Relaxed structures from a DFT study of B on Ga's site at the threading screw (c-type) dislocation in GaN (P63mc)

They can include metastable forms and reference structures, such as a clean host or a free molecule. Learned potentials proposed many of the starting structures, and made any amorphous part.

The defect in the dipole's cell (BGa335N336), relaxed in r2SCAN:
672
Lattice="17.5781 -19.2567 2.5678 20.6375 19.2567 -2.5087 0 0 10.3674" pbc="T T T"
N 15.377 13.303 -1.389
N 16.964 10.536 -1.337
N 23.315 10.564 -1.303
N 24.898 13.33 -1.291
N 20.139 10.554 -1.242
N 18.545 13.316 -1.187
N 21.722 13.326 -1.16
N 23.293 16.096 -0.99
Ga 13.746 8.699 -0.915
Ga 26.525 8.728 -0.888
N 20.115 16.088 -0.946
Ga 15.343 11.454 -0.798
Ga 15.342 5.949 -0.657
Ga 24.922 5.986 -0.677
Ga 16.939 8.703 -0.682
Ga 23.33 8.728 -0.667
Ga 24.929 11.477 -0.732
Ga 20.135 8.718 -0.597
Ga 18.534 11.461 -0.618
Ga 21.732 11.471 -0.597
Ga 16.932 14.212 -0.571
Ga 18.54 5.962 -0.508
Ga 21.732 5.977 -0.511
Ga 20.127 14.215 -0.459
Ga 23.323 14.224 -0.509
Ga 16.951 3.21 -0.326
Ga 20.142 3.222 -0.276
Ga 23.323 3.241 -0.342
N 4.246 3.25 -0.252
Ga 18.516 16.961 -0.239
Ga 21.704 16.969 -0.224
Ga 12.2 0.455 0.019
Ga 15.384 0.462 -0.009
Ga 18.567 0.466 0.005
Ga 21.736 0.479 0.015
Ga 24.875 0.51 -0.006
N 32.811 3.212 0.002
N 7.493 3.233 0.059
N 9.265 0.386 0.234
Ga 2.632 2.295 0.231
Ga 23.376 -2.272 0.383
Ga 5.824 2.293 0.353
Ga 34.462 2.266 0.383
N 28.247 -3.171 0.491
Ga 13.832 -2.294 0.478
N 9.049 5.952 0.504
N 31.232 5.964 0.474
Ga 26.559 -2.241 0.622
Ga 31.256 2.239 0.645
N 29.582 3.205 0.643
N 10.615 8.706 0.699
N 29.66 8.729 0.736
Ga 24.972 -5.021 0.787
N 8.951 -3.148 0.776
N 10.738 3.214 0.808
Ga 32.874 5.017 0.849
N 7.434 -5.926 0.919
Ga 12.252 -5.029 0.907
Ga 10.638 -2.248 0.937
Ga 9.049 2.386 0.873
Ga 7.39 5.035 0.873
N 28.067 5.962 0.93
N 12.219 5.945 0.973
N 13.789 8.698 1.041
Ga 10.662 -7.773 1.141
Ga 26.556 -7.783 1.084
N 31.378 -3.164 1.15
N 26.489 8.73 1.068
Ga 28.145 -5 1.192
Ga 8.98 7.781 1.152
N 15.388 11.442 1.156
N 24.903 11.497 1.224
N 5.815 -3.162 1.315
N 26.494 3.172 1.34
Ga 29.715 5.017 1.312
N 15.37 5.92 1.3
N 24.904 5.955 1.279
N 16.962 8.688 1.272
N 23.315 8.721 1.288
N 18.552 11.466 1.337
Ga 29.733 -7.789 1.449
Ga 9.069 -4.986 1.363
N 13.799 3.136 1.438
Ga 10.58 5.024 1.392
N 18.551 5.933 1.447
N 21.729 5.947 1.444
N 20.138 8.708 1.357
N 21.727 11.482 1.357
N 16.975 14.229 1.383
N 23.311 14.255 1.446
Ga 7.484 -7.772 1.497
N 34.517 -3.166 1.52
Ga 29.732 -2.203 1.54
Ga 12.159 7.787 1.538
Ga 28.118 7.801 1.544
N 20.138 14.24 1.495
N 16.971 3.164 1.631
N 23.331 3.182 1.615
Ga 13.752 10.537 1.649
Ga 31.324 -5.033 1.686
N 7.161 -0.368 1.664
N 28.245 0.358 1.724
N 20.152 3.177 1.68
Ga 26.527 10.565 1.715
N 18.548 17 1.715
N 21.714 17.007 1.731
Ga 5.88 -5.03 1.784
N 4.163 -0.386 1.806
Ga 28.126 2.294 1.842
Ga 26.53 5.054 1.815
Ga 15.344 7.782 1.84
Ga 24.932 7.81 1.848
Ga 15.368 13.258 1.842
Ga 7.397 -2.25 1.889
N 1.022 -0.404 1.854
N 32.876 -0.369 1.871
N 36.067 -0.406 1.923
N 15.414 0.391 1.947
Ga 13.749 5.026 1.869
Ga 16.949 10.528 1.893
Ga 23.336 10.561 1.926
Ga 24.931 13.319 1.936
N 12.253 0.286 1.974
N 18.588 0.415 1.961
N 21.772 0.422 1.973
N 24.973 0.41 1.959
Ga 18.543 7.791 1.998
Ga 21.738 7.805 2.001
Ga 20.14 10.548 1.988
Ga 18.542 13.29 2.041
N 29.536 -0.281 2.055
Ga 12.229 2.216 2.054
Ga 16.948 5.04 2.098
Ga 23.337 5.059 2.084
Ga 21.734 13.304 2.069
N 18.61 -16.015 2.249
Ga 4.249 -2.275 2.188
Ga 32.901 -2.289 2.154
N 2.618 2.359 2.187
Ga 20.144 5.05 2.163
Ga 23.323 16.061 2.237
N 15.399 -16.021 2.304
N 17.018 -2.342 2.275
N 20.207 -2.33 2.26
N 23.406 -2.329 2.344
Ga 8.806 0.345 2.308
Ga 15.38 2.285 2.317
Ga 24.938 2.311 2.284
N 5.799 2.389 2.303
N 34.45 2.35 2.344
Ga 20.128 16.046 2.281
N 13.843 -2.369 2.431
Ga 18.562 2.297 2.397
Ga 21.75 2.306 2.397
N 17.004 -13.276 2.501
N 20.208 -13.27 2.51
N 18.608 -10.528 2.546
N 18.613 -5.076 2.485
N 21.802 -5.072 2.535
N 17.028 -7.823 2.57
N 20.194 -7.816 2.557
N 15.429 -5.091 2.583
N 26.642 -2.341 2.601
Ga 2.6 0.469 2.589
Ga 5.715 0.481 2.584
N 31.235 2.425 2.636
N 13.792 -13.29 2.653
N 23.422 -13.285 2.692
N 15.409 -10.55 2.689
N 21.808 -10.541 2.691
N 25.003 -5.053 2.743
Ga 17.005 -0.458 2.698
Ga 20.181 -0.45 2.702
Ga 23.368 -0.438 2.732
Ga 34.482 0.448 2.69
Ga 31.364 0.546 2.692
Ga 37.655 0.46 2.667
Ga 17.016 -16.968 2.801
N 13.829 -7.821 2.798
N 23.397 -7.804 2.761
Ga 13.848 -0.466 2.75
Ga 26.575 -0.428 2.757
N 8.961 2.272 2.829
N 7.417 5.065 2.827
N 32.854 5.082 2.805
N 12.204 -10.538 2.91
N 25.011 -10.548 2.919
N 12.239 -5.095 2.86
N 10.683 -2.423 2.897
N 26.592 -7.798 3.041
Ga 18.616 -3.207 2.975
Ga 21.797 -3.199 3.015
Ga 4.197 3.226 2.976
Ga 15.423 -14.219 3.125
Ga 18.607 -14.214 3.057
Ga 21.787 -14.209 3.147
N 10.62 -7.774 3.1
Ga 15.449 -3.221 3.065
Ga 10.718 -0.536 3.105
N 9.025 7.771 3.11
Ga 17.034 -11.454 3.23
Ga 20.183 -11.447 3.233
Ga 18.614 -8.712 3.23
Ga 17.035 -5.985 3.194
Ga 20.202 -5.975 3.173
N 28.197 -5.062 3.151
Ga 24.997 -3.169 3.192
Ga 32.877 3.201 3.224
Ga 15.457 -8.714 3.338
Ga 21.771 -8.699 3.321
Ga 23.384 -5.945 3.313
N 9.015 -4.993 3.324
Ga 7.375 3.184 3.271
N 29.637 5.034 3.273
Ga 13.833 -11.47 3.386
Ga 23.379 -11.464 3.403
N 29.78 -7.798 3.406
Ga 13.861 -5.979 3.383
Ga 12.306 -3.244 3.363
N 10.623 4.972 3.354
Ga 24.962 -8.71 3.543
N 7.44 -7.756 3.456
N 29.93 -2.483 3.483
N 12.2 7.754 3.497
N 28.073 7.795 3.502
Ga 12.252 -8.706 3.572
Ga 26.552 -5.951 3.611
N 31.414 -5.086 3.636
N 13.786 10.531 3.605
Ga 10.655 -11.469 3.68
Ga 10.661 -5.936 3.727
N 5.848 -4.979 3.743
Ga 28.191 -3.233 3.715
Ga 8.975 5.928 3.728
Ga 31.294 5.945 3.7
N 26.493 10.565 3.672
N 7.431 -2.169 3.848
N 27.957 2.253 3.797
N 13.793 4.985 3.827
N 26.463 5.041 3.771
N 15.374 7.764 3.796
N 24.898 7.803 3.802
N 16.964 10.536 3.847
N 15.378 13.302 3.795
Ga 9.071 -8.696 3.901
Ga 28.142 -8.712 3.873
Ga 29.629 3.212 3.88
Ga 10.567 8.701 3.925
N 20.139 10.554 3.942
N 23.315 10.563 3.881
N 24.898 13.329 3.892
Ga 29.746 -5.968 4.037
Ga 9.081 -3.165 3.98
N 12.241 2.174 3.999
Ga 10.565 3.137 4.002
N 23.305 5.038 4.038
N 18.552 7.78 3.951
N 21.726 7.795 3.955
Ga 29.708 8.719 3.962
N 18.545 13.316 3.996
N 21.722 13.326 4.024
Ga 7.482 -5.931 4.146
N 32.986 -2.262 4.103
N 4.255 -2.228 4.144
Ga 29.727 -0.702 4.128
N 16.965 5.01 4.053
N 20.139 5.026 4.117
N 24.871 2.279 4.236
Ga 12.151 5.932 4.2
Ga 28.109 5.971 4.158
N 20.115 16.087 4.238
N 23.293 16.095 4.194
N 15.382 2.243 4.271
Ga 13.746 8.699 4.269
Ga 26.525 8.728 4.296
Ga 31.391 -3.304 4.401
N 18.557 2.261 4.352
N 21.726 2.272 4.351
Ga 15.343 11.454 4.386
Ga 5.897 -3.174 4.54
N 2.643 0.512 4.543
N 5.846 0.546 4.518
Ga 15.342 5.949 4.526
Ga 24.922 5.986 4.507
Ga 16.939 8.703 4.502
Ga 23.33 8.728 4.517
Ga 24.929 11.476 4.452
N 31.308 0.413 4.646
N 34.497 0.492 4.644
N 37.673 0.502 4.622
Ga 26.503 3.252 4.567
Ga 20.135 8.718 4.587
Ga 18.534 11.461 4.566
Ga 21.732 11.471 4.587
Ga 16.932 14.211 4.613
Ga 34.523 -3.225 4.746
N 13.779 -0.518 4.707
N 16.978 -0.498 4.653
N 20.157 -0.489 4.657
N 23.31 -0.487 4.685
N 26.399 -0.48 4.718
Ga 13.742 3.197 4.661
Ga 18.54 5.962 4.676
Ga 21.732 5.977 4.673
Ga 20.127 14.215 4.725
Ga 23.323 14.223 4.674
N 17.007 -16.91 4.758
Ga 23.322 3.241 4.842
N 18.601 -3.236 4.929
Ga 7.504 -0.398 4.902
Ga 28.007 0.507 4.928
Ga 16.951 3.21 4.858
Ga 20.141 3.222 4.908
N 4.239 3.266 4.934
Ga 18.516 16.96 4.945
N 18.604 -14.165 5.011
N 15.4 -3.248 5.023
N 21.799 -3.237 4.973
Ga 4.256 -0.442 5.039
Ga 21.704 16.968 4.959
N 15.415 -14.167 5.082
N 21.791 -14.151 5.102
N 20.204 -5.996 5.14
Ga 1.056 -0.454 5.082
Ga 32.895 -0.498 5.083
Ga 36.087 -0.468 5.148
N 10.465 -0.407 5.087
N 17.031 -11.419 5.197
N 20.184 -11.413 5.2
N 18.61 -8.703 5.162
N 17.015 -6 5.16
N 25.014 -3.22 5.154
Ga 12.2 0.454 5.204
Ga 15.385 0.461 5.175
Ga 18.566 0.465 5.189
Ga 21.735 0.478 5.199
Ga 24.874 0.509 5.179
N 7.491 3.236 5.243
N 32.813 3.215 5.186
N 13.813 -11.438 5.34
N 15.44 -8.694 5.307
N 21.781 -8.691 5.29
N 13.804 -5.967 5.339
N 23.413 -5.965 5.269
N 12.171 -3.211 5.327
N 23.404 -11.442 5.356
N 9.264 0.388 5.418
Ga 2.629 2.301 5.415
Ga 15.422 -16.048 5.531
Ga 18.601 -16.039 5.478
N 12.217 -8.7 5.53
N 25 -8.713 5.501
Ga 17.01 -2.292 5.506
Ga 20.193 -2.286 5.489
Ga 5.819 2.302 5.536
N 10.615 -11.462 5.638
N 26.614 -5.956 5.571
Ga 23.374 -2.275 5.57
Ga 34.467 2.274 5.567
Ga 17.021 -13.28 5.73
Ga 20.184 -13.273 5.738
N 10.598 -5.937 5.687
Ga 18.611 -5.045 5.704
N 28.247 -3.17 5.675
Ga 13.833 -2.296 5.664
N 9.047 5.953 5.688
N 31.234 5.965 5.658
N 28.188 -8.724 5.831
Ga 15.442 -5.059 5.811
Ga 21.782 -5.049 5.762
Ga 26.558 -2.241 5.806
Ga 31.258 2.241 5.829
N 29.583 3.206 5.827
Ga 13.837 -13.297 5.88
Ga 23.372 -13.295 5.918
Ga 15.432 -10.543 5.907
Ga 18.608 -10.487 5.883
Ga 21.785 -10.537 5.908
N 9.03 -8.699 5.859
Ga 17.071 -7.819 5.906
Ga 20.153 -7.815 5.894
N 10.613 8.706 5.882
N 29.663 8.729 5.919
Ga 13.856 -7.794 6.026
Ga 23.367 -7.786 5.987
N 29.788 -5.952 5.995
Ga 24.97 -5.021 5.971
N 8.95 -3.147 5.96
N 10.737 3.213 5.992
Ga 32.877 5.019 6.033
Ga 24.971 -10.55 6.147
Ga 12.247 -10.545 6.137
N 7.434 -5.926 6.103
Ga 12.253 -5.028 6.091
Ga 10.638 -2.247 6.121
Ga 9.047 2.388 6.057
Ga 7.386 5.037 6.057
N 28.068 5.962 6.114
N 12.218 5.945 6.157
N 13.788 8.698 6.225
Ga 10.663 -7.772 6.326
Ga 26.555 -7.782 6.268
N 31.378 -3.164 6.334
Ga 8.977 7.782 6.335
N 26.49 8.73 6.252
N 15.386 11.441 6.339
Ga 28.145 -5 6.375
N 24.905 11.496 6.407
Ga 9.069 -4.986 6.546
N 5.815 -3.163 6.499
N 26.493 3.17 6.525
Ga 29.717 5.017 6.495
N 15.369 5.919 6.484
N 24.904 5.954 6.462
N 16.962 8.687 6.456
N 20.138 8.707 6.541
N 23.315 8.721 6.471
N 18.552 11.466 6.52
N 21.727 11.481 6.541
Ga 29.732 -7.788 6.633
N 13.799 3.134 6.622
Ga 10.579 5.024 6.575
N 18.55 5.932 6.631
N 21.73 5.947 6.628
N 16.974 14.228 6.567
N 23.311 14.254 6.63
Ga 7.485 -7.771 6.682
N 34.518 -3.167 6.704
Ga 29.732 -2.204 6.723
Ga 12.158 7.788 6.722
Ga 28.12 7.801 6.728
N 20.138 14.239 6.679
N 7.163 -0.37 6.847
N 16.971 3.162 6.815
N 23.33 3.18 6.799
Ga 13.749 10.537 6.832
Ga 31.324 -5.034 6.87
N 28.244 0.356 6.909
N 20.152 3.176 6.864
Ga 26.53 10.565 6.899
N 18.547 16.997 6.898
N 21.714 17.005 6.914
Ga 5.879 -5.03 6.968
N 1.022 -0.406 7.038
N 4.163 -0.387 6.99
Ga 28.126 2.293 7.026
Ga 26.53 5.053 6.999
Ga 15.343 7.782 7.024
Ga 24.933 7.81 7.031
Ga 15.366 13.257 7.026
Ga 7.398 -2.252 7.072
N 32.876 -0.371 7.055
N 36.067 -0.408 7.107
N 15.415 0.388 7.131
N 18.588 0.412 7.145
N 24.969 0.405 7.144
Ga 13.748 5.025 7.052
Ga 16.948 10.527 7.077
Ga 23.337 10.56 7.11
Ga 24.932 13.319 7.12
N 29.535 -0.283 7.238
N 12.257 0.279 7.16
N 21.771 0.419 7.157
Ga 12.232 2.211 7.239
Ga 18.543 7.79 7.181
Ga 21.738 7.805 7.185
Ga 20.14 10.548 7.172
Ga 18.541 13.289 7.225
Ga 32.901 -2.29 7.337
Ga 16.948 5.039 7.281
Ga 20.144 5.049 7.347
Ga 23.337 5.058 7.268
Ga 21.735 13.304 7.253
N 18.61 -16.002 7.435
Ga 4.25 -2.277 7.371
N 20.205 -2.336 7.445
N 2.618 2.356 7.371
Ga 23.323 16.06 7.42
N 15.406 -16.006 7.49
N 17.02 -2.348 7.46
N 23.396 -2.343 7.53
Ga 8.809 0.343 7.49
Ga 15.38 2.282 7.501
Ga 24.936 2.308 7.468
N 34.449 2.348 7.527
N 5.8 2.385 7.486
Ga 20.127 16.045 7.465
N 13.854 -2.385 7.617
Ga 18.562 2.295 7.581
Ga 21.75 2.304 7.581
N 17.023 -13.23 7.687
N 20.189 -13.223 7.695
N 18.613 -5.078 7.656
N 21.769 -5.114 7.719
N 13.795 -13.285 7.837
N 15.462 -5.134 7.767
N 26.637 -2.345 7.785
Ga 2.6 0.467 7.772
Ga 5.717 0.479 7.766
N 31.235 2.423 7.819
N 23.419 -13.28 7.875
N 15.407 -10.551 7.857
N 21.811 -10.542 7.858
N 18.608 -10.281 7.872
N 17.25 -7.945 7.893
N 19.973 -7.939 7.882
N 23.348 -7.812 7.942
N 24.99 -5.061 7.928
Ga 13.853 -0.477 7.935
Ga 17.006 -0.463 7.883
Ga 20.181 -0.455 7.887
Ga 23.363 -0.447 7.916
Ga 26.573 -0.432 7.942
Ga 34.481 0.446 7.872
Ga 31.363 0.544 7.875
Ga 37.655 0.457 7.85
Ga 17.018 -16.962 7.985
N 13.877 -7.829 7.979
N 12.252 -5.103 8.044
N 8.962 2.269 8.012
N 7.418 5.063 8.01
N 32.853 5.079 7.989
N 12.21 -10.538 8.093
N 25.006 -10.547 8.102
N 10.688 -2.429 8.081
Ga 18.607 -14.196 8.244
N 26.575 -7.801 8.225
Ga 15.462 -3.247 8.246
Ga 18.616 -3.215 8.16
Ga 21.784 -3.224 8.197
Ga 4.199 3.222 8.157
Ga 15.436 -14.196 8.307
Ga 21.774 -14.186 8.329
N 10.636 -7.777 8.283
N 28.191 -5.065 8.334
Ga 10.72 -0.541 8.289
N 9.026 7.769 8.294
Ga 17.046 -11.392 8.421
Ga 20.172 -11.384 8.424
B 18.609 -8.711 8.433
Ga 17.083 -6.028 8.387
Ga 20.154 -6.019 8.366
Ga 24.992 -3.176 8.376
Ga 32.877 3.199 8.407
Ga 15.513 -8.737 8.524
Ga 21.713 -8.722 8.507
Ga 23.368 -5.955 8.498
N 9.021 -4.996 8.508
Ga 12.311 -3.251 8.547
Ga 7.375 3.182 8.454
N 10.624 4.971 8.537
N 29.636 5.033 8.456
Ga 13.839 -11.466 8.571
Ga 23.373 -11.46 8.588
N 7.445 -7.757 8.639
N 29.774 -7.799 8.59
Ga 13.877 -5.989 8.568
Ga 24.939 -8.71 8.723
N 29.927 -2.486 8.666
N 12.2 7.754 8.681
N 28.072 7.795 8.685
Ga 12.275 -8.707 8.753
Ga 26.545 -5.953 8.794
N 31.412 -5.088 8.819
N 13.786 10.53 8.789
Ga 10.659 -11.467 8.864
Ga 10.668 -5.939 8.91
N 5.85 -4.981 8.926
Ga 28.188 -3.236 8.899
Ga 8.976 5.927 8.911
Ga 31.293 5.945 8.883
N 26.493 10.564 8.855
N 7.433 -2.172 9.031
N 27.957 2.252 8.981
N 13.793 4.985 9.01
N 26.463 5.041 8.954
N 15.374 7.764 8.98
N 24.898 7.803 8.986
Ga 9.079 -8.697 9.084
Ga 28.134 -8.712 9.055
Ga 29.629 3.211 9.064
N 18.552 7.78 9.135
N 21.726 7.795 9.138
Ga 10.568 8.701 9.109
Ga 29.708 8.719 9.146
Ga 29.742 -5.969 9.221
Ga 9.084 -3.168 9.164
N 12.24 2.173 9.182
Ga 10.564 3.137 9.184
N 16.965 5.01 9.236
N 23.305 5.038 9.221
Ga 7.485 -5.932 9.33
N 32.984 -2.264 9.286
N 4.257 -2.231 9.327
Ga 29.726 -0.704 9.311
N 20.139 5.026 9.3
Ga 28.109 5.971 9.342
N 24.872 2.279 9.419
Ga 12.151 5.932 9.384
N 15.382 2.243 9.455
N 18.557 2.261 9.535
N 21.726 2.272 9.534
Ga 31.389 -3.305 9.584
Ga 5.899 -3.175 9.723
N 2.644 0.506 9.725
N 5.849 0.54 9.7
N 16.977 -0.497 9.837
N 20.157 -0.488 9.84
N 31.306 0.41 9.829
N 34.494 0.486 9.827
N 37.672 0.496 9.805
Ga 13.742 3.197 9.844
Ga 26.504 3.252 9.751
N 17.007 -16.912 9.942
Ga 34.521 -3.226 9.93
N 13.779 -0.518 9.89
N 23.311 -0.486 9.868
N 26.399 -0.481 9.901
N 18.611 -8.708 10.113
N 18.601 -3.233 10.115
Ga 7.506 -0.401 10.085
Ga 28.007 0.507 10.111
N 18.605 -14.168 10.197
N 15.399 -3.248 10.202
N 21.802 -3.236 10.153
Ga 4.258 -0.445 10.223
N 15.412 -14.172 10.262
N 21.794 -14.157 10.282
N 17.016 -5.975 10.332
N 20.205 -5.97 10.312
N 25.015 -3.221 10.337
Ga 1.056 -0.457 10.266
Ga 32.892 -0.501 10.266
Ga 36.085 -0.471 10.332
N 10.466 -0.41 10.27
N 17.006 -11.435 10.366
N 20.21 -11.429 10.37
N 13.811 -11.442 10.527
N 23.405 -11.445 10.543
N 15.417 -8.713 10.472
N 21.805 -8.71 10.455
N 13.805 -5.971 10.524
N 23.413 -5.968 10.454
N 12.172 -3.213 10.51
Ga 15.42 -16.052 10.712
Ga 18.602 -16.043 10.661
N 12.215 -8.702 10.71
N 25.003 -8.715 10.681
Ga 17.008 -2.291 10.688
Ga 20.194 -2.285 10.671
N 10.613 -11.463 10.821
N 26.615 -5.957 10.754
Ga 17.017 -13.289 10.912
Ga 20.189 -13.281 10.92
Ga 18.608 -10.506 10.943
N 10.598 -5.938 10.87
Ga 18.612 -5.038 10.899
Ga 21.788 -5.041 10.946
N 9.03 -8.7 11.041
N 28.189 -8.725 11.014
Ga 17.055 -7.813 10.968
Ga 20.169 -7.809 10.954
Ga 15.438 -5.052 10.996
Ga 13.837 -13.3 11.063
Ga 23.373 -13.298 11.101
Ga 15.429 -10.547 11.102
Ga 21.789 -10.54 11.102
Ga 13.852 -7.797 11.209
Ga 23.372 -7.789 11.17
N 29.788 -5.952 11.178
Ga 24.973 -10.551 11.33
Ga 12.244 -10.545 11.32
